Calculated properties

In2GaAs2Sb in P1, triclinic; r²SCAN; density 5.536 g/cm³; mean distance to the nearest neighbour 2.566 Å; mean distance from Ga to its 4 nearest neighbours 2.543 Å
Ru2Ga2Ge in P-3m1, trigonal; r²SCAN; density 8.884 g/cm³; mean distance to the nearest neighbour 2.510 Å; lattice constant a 4.160 Å; lattice constant c 5.167 Å; mean distance from the Ru site to its 11 nearest neighbours 2.650 Å
ScPdCdZn in F-43m, cubic; r²SCAN; density 7.908 g/cm³; mean distance to the nearest neighbour 2.821 Å; lattice constant a 6.515 Å; mean distance from the Cd site to its 8 nearest neighbours 2.821 Å
scheelite lutetium vanadate; r²SCAN; density 7.094 g/cm³; mean distance to the nearest neighbour 1.820 Å; lattice constant a 4.970 Å; lattice constant c 10.99 Å; mean distance from the Lu site to its 8 nearest neighbours 2.319 Å [experiment: LuVO4 (zircon type, I41/amd): density = 6.23 g/cm³]
TaBrCl in P3m1, trigonal; r²SCAN+D3(BJ); density 7.919 g/cm³; mean distance to the nearest neighbour 2.597 Å; mean distance from the Ta site to its 6 nearest neighbours 2.614 Å
LaHfCu2 in P4/mmm; r²SCAN; density 9.210 g/cm³; mean distance to the nearest neighbour 2.849 Å; lattice constant a 3.341 Å; lattice constant c 7.179 Å; mean distance from the Cu site to its 13 nearest neighbours 3.075 Å
In3NSb2 in P3m1; r²SCAN; density 5.932 g/cm³; mean distance to the nearest neighbour 2.506 Å; lattice constant a 4.253 Å; lattice constant c 10.76 Å; mean distance from the N site to its 4 nearest neighbours 2.409 Å
CdSiN2 in I-42d; r²SCAN; density 5.947 g/cm³; mean distance to the nearest neighbour 1.880 Å; lattice constant a 4.801 Å; lattice constant c 8.164 Å; mean distance from the N site to its 4 nearest neighbours 2.013 Å
Ge2Sn4Se5Te in P3m1, trigonal; r²SCAN; density 5.791 g/cm³; mean distance to the nearest neighbour 2.813 Å; lattice constant a 4.169 Å; lattice constant c 21.77 Å; mean distance from the Ge site to its 6 nearest neighbours 2.951 Å
MoTaC2 in P6_3/mmc, hexagonal; r²SCAN; density 11.38 g/cm³; mean distance to the nearest neighbour 2.220 Å; lattice constant a 2.989 Å; lattice constant c 11.35 Å; mean distance from the Ta site to its 6 nearest neighbours 2.263 Å
PdCu2Al in P4/mmm, tetragonal; r²SCAN; density 8.380 g/cm³; mean distance to the nearest neighbour 2.594 Å; lattice constant a 3.668 Å; lattice constant c 3.837 Å; mean distance from the Al site to its 12 nearest neighbours 2.634 Å
Ga2Al2B2Sb3P3 in C2, monoclinic; r²SCAN; density 4.462 g/cm³; mean distance to the nearest neighbour 2.287 Å; lattice constant a 5.447 Å; lattice constant b 16.78 Å; lattice constant c 5.482 Å; β of the conventional cell 90.23 °
NbCoMo4 in Cmm2, orthorhombic; r²SCAN (remark: doubtful: a missing or small moment may come from starting with too little spin, or none); density 9.844 g/cm³; mean distance to the nearest neighbour 2.588 Å; lattice constant a 3.237 Å; lattice constant b 4.317 Å; lattice constant c 12.93 Å; mean distance from the Co site to its 8 nearest neighbours 2.590 Å
In2Ga4AsN3Sb2 in P1; r²SCAN; density 6.187 g/cm³; mean distance to the nearest neighbour 2.152 Å; lattice constant a 6.469 Å; lattice constant b 6.606 Å; lattice constant c 6.625 Å; mean distance from As to its 4 nearest neighbours 2.493 Å
InAl3P3As in Pmm2, orthorhombic; r²SCAN; density 3.389 g/cm³; mean distance to the nearest neighbour 2.410 Å; lattice constant a 3.976 Å; lattice constant b 3.976 Å; lattice constant c 11.27 Å; mean distance from the In site to its 4 nearest neighbours 2.530 Å
CaMg2AsP in P3m1, trigonal, 1 + 1 superlattice; r²SCAN; density 2.886 g/cm³; mean distance to the nearest neighbour 2.689 Å; lattice constant a 4.286 Å; lattice constant c 7.037 Å; mean distance from As to its 7 nearest neighbours 2.820 Å; mean distance from P to its 7 nearest neighbours 2.788 Å
Cu2Te2S in C2/m, monoclinic; r²SCAN; density 6.074 g/cm³; mean distance to the nearest neighbour 2.394 Å; lattice constant a 16.71 Å; lattice constant b 3.971 Å; lattice constant c 6.839 Å; β of the conventional cell 93.05 °
Ni2SnPb7 in C2, monoclinic; r²SCAN; density 10.34 g/cm³; mean distance to the nearest neighbour 2.769 Å; lattice constant a 6.482 Å; lattice constant b 12.90 Å; lattice constant c 6.477 Å; β of the conventional cell 91.45 °
Nb2PtAu in I4/mmm, tetragonal; r²SCAN; density 14.35 g/cm³; mean distance to the nearest neighbour 2.828 Å; lattice constant a 3.999 Å; lattice constant c 8.364 Å; mean distance from the Au site to its 12 nearest neighbours 2.871 Å
ScIn2Al in I-4m2, tetragonal; r²SCAN; density 5.914 g/cm³; mean distance to the nearest neighbour 2.988 Å; lattice constant a 4.226 Å; lattice constant c 9.482 Å; mean distance from the Sc site to its 12 nearest neighbours 3.113 Å
Ta2Ti2CN in P-3m1, trigonal; r²SCAN; density 10.21 g/cm³; mean distance to the nearest neighbour 2.145 Å; lattice constant a 3.056 Å; lattice constant c 9.722 Å; mean distance from the Ti site to its 3 nearest neighbours 2.114 Å
burnt lime, -2% biaxial strain in the (110) plane; r²SCAN; density 3.445 g/cm³; mean distance to the nearest neighbour 2.357 Å; shortest distance from O to its first shell of neighbours 2.357 Å; longest distance from O to its first shell of neighbours 2.395 Å; strain normal to the (110) plane 1.204 % [experiment: unstrained CaO (lime, cubic, Fm-3m): density = 3.3 g/cm³]
Fr2TlInI3Br in Pm, monoclinic; PBEsol; density 5.425 g/cm³; mean distance to the nearest neighbour 3.483 Å; lattice constant a 8.804 Å; lattice constant b 5.079 Å; lattice constant c 8.890 Å; β of the conventional cell 109.3 °
CuY2ScN in P4/mmm, tetragonal; r²SCAN; density 5.053 g/cm³; mean distance to the nearest neighbour 2.454 Å; lattice constant a 4.829 Å; lattice constant c 4.232 Å; mean distance from the Cu site to its 12 nearest neighbours 3.279 Å
CdHg2In3Sb3O3 in Cm, monoclinic; r²SCAN; density 5.796 g/cm³; mean distance to the nearest neighbour 2.211 Å; lattice constant a 7.952 Å; lattice constant b 13.94 Å; lattice constant c 7.315 Å; β of the conventional cell 116.1 °
TiV2CN2 in I4mm; r²SCAN; density 5.801 g/cm³; mean distance to the nearest neighbour 2.029 Å; lattice constant a 2.930 Å; lattice constant c 12.66 Å; mean distance from the V site to its 6 nearest neighbours 2.086 Å
SnHfO3 in P2_1/m, monoclinic; r²SCAN; density 8.016 g/cm³; mean distance to the nearest neighbour 2.126 Å; lattice constant a 5.379 Å; lattice constant b 3.388 Å; lattice constant c 8.072 Å; β of the conventional cell 103.5 °
Sc2SeP in R3m, rhombohedral; r²SCAN; density 4.190 g/cm³; mean distance to the nearest neighbour 2.647 Å; lattice constant a 3.741 Å; lattice constant c 19.61 Å; mean distance from the P site to its 6 nearest neighbours 2.602 Å
YAgGe in P63mc; PBEsol; density 7.322 g/cm³; mean distance to the nearest neighbour 2.736 Å; lattice constant a 4.436 Å; lattice constant c 7.170 Å; mean distance from the Ag site to its 3 nearest neighbours 2.625 Å
InAl2P2N in Imm2, orthorhombic; r²SCAN; density 3.710 g/cm³; mean distance to the nearest neighbour 2.098 Å; lattice constant a 3.770 Å; lattice constant b 11.06 Å; lattice constant c 5.254 Å; mean distance from the N site to its 4 nearest neighbours 2.068 Å
stannite BeCu2SnSe4; r²SCAN; density 5.508 g/cm³; mean distance to the nearest neighbour 2.340 Å; lattice constant a 5.524 Å; lattice constant c 11.28 Å; mean distance from the Se site to its 4 nearest neighbours 2.414 Å
LiCuP2 in C2/m, monoclinic; HSE06; density 3.047 g/cm³; mean distance to the nearest neighbour 2.315 Å; lattice constant a 8.914 Å; lattice constant b 3.235 Å; lattice constant c 5.585 Å; β of the conventional cell 116.3 °